Computed values

When M-Nb₂O₅ in I4/mmm, #139 (uniaxial strain ∥ [110]: +2%) is calculated with MGGAC, the electron effective mass is 0.62 mₑ. Measurements on Nb2O5 (α) find an electron mass of 4 m_e (oxygen-deficient, n-type, Seebeck effect).
We ran WC on Tl₂Te in P-3m1, #164 (+4.5% (0001) biaxial strain, out-of-plane dimension fixed) and found that its calculated band gap Eg is 0.23 eV.
When ordered TiGe₀.₄Si₀.₆ in P2/m, #10 is calculated with DFT-PBEsol, the average distance from the Ti site to its first coordination shell is 2.833 Å.
We ran DFT (r2SCAN) on Pb₃WO₆ in Fm-3m, #225 and found that its lattice constant a is 8.607 Å, its crystallographic density Dx is 9.390 g/cm³, its average nearest-neighbor distance is 2.191 Å, its minimum distance from Pb to its nearest neighbors is 2.386 Å and its longest Pb bond length in the first coordination shell is 3.052 Å.